{"formula": "As2 Li2 Mg1", "sg": "R-3m, No. 166", "xc": "r2SCAN+rVV10", "mass that the first step takes up as O2 [%]": 8.5}